[r²SCAN] Li₆SeO₆ (R3̄): electron effective mass for density of states calculations = 0.70 mₑ, electron effective density of states (Nc) at 300 K = 1.5e+19 per cm³, energy distance from the lowest conduction band to the next = 3.08 eV, hole effective mass m_h* = 5.3 mₑ, m*_DOS,h = 18 mₑ, effective density of states in the valence band at 300 K = 1.9e+21 per cm³
[r²SCAN] La₇Ru₂Ga₂ (Imm2): average QTAIM atomic volume of La = 26.5 Å^3, average QTAIM atomic volume of Ru = 31.7 Å^3, average QTAIM atomic volume of Ga = 34.5 Å^3